Calculated properties

rev-vdW-DF2 gives C6H6* + O* → cyclo[CCHCHCHCHCH]* + OH* on the Rh(100) surface a TS C···H distance (bond cleavage) of 1.62 Å, a length of the forming H-O bond in the transition state of 1.08 Å, an absolute value of the transition-state imaginary frequency, frozen slab of 247 cm-1, a net QTAIM charge on the adsorbate in the transition state of -0.80 e and a zero-point vibrational energy correction to the forward reaction barrier of -0.10 eV.